Calculated properties

Formula, Case, Functional, Remark, Result
the reaction cyclo[C(CH3)CH2CH2CH2CH2]* → cyclo[C(CH3)CH2CH2CH2CH]* + H* on Sc/Si-terminated ScSi(010) (axes c < a < b), -, rev-vdW-DF2, -, breaking C-H bond distance at the TS 1.73 Å; magnitude of the TS imaginary frequency with the slab atoms held fixed 464 cm^-1; net charge on the adsorbate at the saddle point (Bader partitioning) -0.78 e; ZPVE correction to the forward barrier height -0.16 eV
the reaction Ru(PhEt)(chd)* → Ru(cyclo[C(CH2CH2)CHCHCHCHCH])(chd)* + H* on Ru(10-15) precovered with 1.2 PhEt per nm², "1.69 nm² cell, PhEt: ethylbenzene, chd: 1,3-cyclohexadiene", rev-vdW-DF2, -, breaking C-H bond distance at the TS 1.53 Å; magnitude of the TS imaginary frequency with the slab atoms held fixed 951 cm^-1; net charge on the adsorbate at the saddle point (Bader partitioning) -1.03 e; ZPVE correction to the forward barrier height -0.15 eV
"dissociation of adsorbed Ni(CH2CHCH2)2 into adsorbed Ni(CH2CHCH2)(CH2CHCH) and H on the Ni-covered, Si-terminated NiSi2(111) surface (15.6 Ni nm⁻²)", 1.15 nm² of surface per periodic cell, rev-vdW-DF2, "the barrier may be too low, as DFT didn't follow the whole path", breaking C-H bond distance at the TS 1.64 Å; magnitude of the TS imaginary frequency with the slab atoms held fixed 868 cm^-1; net charge on the adsorbate at the saddle point (Bader partitioning) -0.26 e; ZPVE correction to the forward barrier height -0.13 eV
"cyclo[CH2CH2CHCHCH2CHCHCH](ads) → cyclo[CH2CH2CHCHCHCHCHCH](ads) + H(ads) on Al/Cu-terminated CuAl(001) (η2 phase, axes b < c < a)", -, rev-vdW-DF2, -, breaking C-H bond distance at the TS 1.54 Å; magnitude of the TS imaginary frequency with the slab atoms held fixed 574 cm^-1; net charge on the adsorbate at the saddle point (Bader partitioning) -1.20 e; ZPVE correction to the forward barrier height -0.15 eV
elementary step cyclo[CCCH2CH2CHCHCH2CH2]* → cyclo[CCCH2CH2CCHCH2CH2]* + H* on the Ir(100) surface, -, rev-vdW-DF2, -, breaking C-H bond distance at the TS 1.53 Å; magnitude of the TS imaginary frequency with the slab atoms held fixed 760 cm^-1; net charge on the adsorbate at the saddle point (Bader partitioning) -0.51 e; ZPVE correction to the forward barrier height -0.12 eV
reaction Ni(tmeda)* → Ni(CH3N(CH3)CH2CHN(CH3)CH3)* + H* on Al-terminated NiAl(100), tmeda: tetramethylethylenediamine, rev-vdW-DF2, "the barrier may be too low, as DFT didn't follow the whole path", breaking C-H bond distance at the TS 1.50 Å; magnitude of the TS imaginary frequency with the slab atoms held fixed 981 cm^-1; net charge on the adsorbate at the saddle point (Bader partitioning) -1.63 e; ZPVE correction to the forward barrier height -0.18 eV
Mo(acac)3(ads) → Mo(CH3C(O)CC(CH3)O)(acac)2(ads) + H(ads) on acac-precovered Mo(110) (1.1 acac/nm²), "1.75 nm² cell, acac: acetylacetonate", rev-vdW-DF2, "the layer rearranges into a higher form than its reference, and a lower one may exist; the search may have missed a lower arrangement of the layer", breaking C-H bond distance at the TS 1.52 Å; magnitude of the TS imaginary frequency with the slab atoms held fixed 1037 cm^-1; net charge on the adsorbate at the saddle point (Bader partitioning) -2.91 e; ZPVE correction to the forward barrier height -0.12 eV
reaction TiCp2* → Ti(cyclo[CCHCHCHCH])(Cp)* + H* on Si-terminated TiSi(210) (axes b < c < a), -, rev-vdW-DF2, -, breaking C-H bond distance at the TS 1.61 Å; magnitude of the TS imaginary frequency with the slab atoms held fixed 951 cm^-1; net charge on the adsorbate at the saddle point (Bader partitioning) -0.21 e; ZPVE correction to the forward barrier height -0.17 eV
reaction Ni(dmap)2* → Ni(CH3N(CH3)CH2C(CH3)O)(dmap)* + H* on Ni/Si-terminated NiSi(111) precovered with 2.6 Si per nm², "1.54 nm² cell, dmap: 1-dimethylamino-2-propoxide", rev-vdW-DF2, "the barrier may be too high, as the path starts above the reactants' lowest state", breaking C-H bond distance at the TS 1.70 Å; magnitude of the TS imaginary frequency with the slab atoms held fixed 136 cm^-1; net charge on the adsorbate at the saddle point (Bader partitioning) 0.01 e; ZPVE correction to the forward barrier height -0.17 eV
reaction Ti(CH3CH(CH3)O)2* → Ti(CH3CH(CH2)O)(CH3CH(CH3)O)* + H* on Si/Ti-terminated Ti5Si3(0001), -, rev-vdW-DF2, the program warned about an electronic state, breaking C-H bond distance at the TS 1.46 Å; magnitude of the TS imaginary frequency with the slab atoms held fixed 1149 cm^-1; net charge on the adsorbate at the saddle point (Bader partitioning) -0.54 e; ZPVE correction to the forward barrier height -0.18 eV
cyclo[CCHCH2CHCHCHCHCH](ads) + O(ads) → cyclo[CCCH2CHCHCHCHCH](ads) + OH(ads) on Rh(100), -, rev-vdW-DF2, -, "breaking C-H bond distance at the TS 1.43 Å; dTS(H-O), forming bond 1.20 Å; magnitude of the TS imaginary frequency with the slab atoms held fixed 1447 cm^-1; net charge on the adsorbate at the saddle point (Bader partitioning) -0.95 e; ZPVE correction to the forward barrier height -0.10 eV"
H elimination from adsorbed cyclo[CH(CH3)CH2CH2CH2CH2] to cyclo[C(CH3)CH2CH2CH2CH2]* and H* on the ZrSi2(021) surface terminated by Si (axes c < a < b), -, rev-vdW-DF2, -, breaking C-H bond distance at the TS 2.15 Å; magnitude of the TS imaginary frequency with the slab atoms held fixed 187 cm^-1; net charge on the adsorbate at the saddle point (Bader partitioning) -0.45 e; ZPVE correction to the forward barrier height -0.22 eV
reaction Cu(CH3CH(CH2)CH3)* → Cu(CH3C(CH2)CH3)* + H* on Al/Cu-terminated θ-CuAl2(101), -, rev-vdW-DF2, -, breaking C-H bond distance at the TS 1.75 Å; magnitude of the TS imaginary frequency with the slab atoms held fixed 581 cm^-1; net charge on the adsorbate at the saddle point (Bader partitioning) -1.50 e; ZPVE correction to the forward barrier height -0.15 eV
CH2OH(a) → CHOH(a) + H(a) on RuAl(110)-Al/Ru, -, rev-vdW-DF2, -, breaking C-H bond distance at the TS 1.47 Å; magnitude of the TS imaginary frequency with the slab atoms held fixed 745 cm^-1; net charge on the adsorbate at the saddle point (Bader partitioning) -0.59 e; ZPVE correction to the forward barrier height -0.09 eV
reaction CH4* → CH3* + H* on Al-terminated D023-ZrAl3(110), -, rev-vdW-DF2, -, breaking C-H bond distance at the TS 1.52 Å; magnitude of the TS imaginary frequency with the slab atoms held fixed 1279 cm^-1; net charge on the adsorbate at the saddle point (Bader partitioning) -0.86 e; ZPVE correction to the forward barrier height -0.15 eV
the reaction Me-amd* → CH3NC(CH3)NCH2* + H* on Cu(111), "Me-amd: N,N'-dimethylacetamidinate", rev-vdW-DF2, -, breaking C-H bond distance at the TS 1.85 Å; magnitude of the TS imaginary frequency with the slab atoms held fixed 567 cm^-1; net charge on the adsorbate at the saddle point (Bader partitioning) -0.50 e; ZPVE correction to the forward barrier height -0.20 eV
the reaction Rh(CH2CHCH2)(CO)2* → Rh(CH2CHCH)(CO)2* + H* on Si-terminated MnP-type RhSi(011) (axes b < a < c) precovered with 3.8 N(CH3)2 per nm², 1.58 nm² cell, rev-vdW-DF2, -, breaking C-H bond distance at the TS 1.44 Å; magnitude of the TS imaginary frequency with the slab atoms held fixed 1202 cm^-1; net charge on the adsorbate at the saddle point (Bader partitioning) -1.40 e; ZPVE correction to the forward barrier height -0.24 eV
the reaction CH3CCHC* → CH2CCHC* + H* on Si-terminated HfSi(210) (axes b < c < a), -, rev-vdW-DF2, -, breaking C-H bond distance at the TS 1.77 Å; magnitude of the TS imaginary frequency with the slab atoms held fixed 952 cm^-1; net charge on the adsorbate at the saddle point (Bader partitioning) -2.61 e; ZPVE correction to the forward barrier height -0.17 eV
the reaction CH3CH2CHC* → CH3CHCHC* + H* on Co/Si-terminated CoSi2(110), -, rev-vdW-DF2, -, breaking C-H bond distance at the TS 1.55 Å; magnitude of the TS imaginary frequency with the slab atoms held fixed 592 cm^-1; net charge on the adsorbate at the saddle point (Bader partitioning) -1.65 e; ZPVE correction to the forward barrier height -0.16 eV
elementary step CH3N(CH3)CH(O)CHN(CH3)CH3* + * → CH3N(CH2)CHCH(O)N(CH3)CH3* + H* on Co(0001), -, rev-vdW-DF2, -, breaking C-H bond distance at the TS 1.50 Å; magnitude of the TS imaginary frequency with the slab atoms held fixed 968 cm^-1; net charge on the adsorbate at the saddle point (Bader partitioning) -0.88 e; ZPVE correction to the forward barrier height -0.17 eV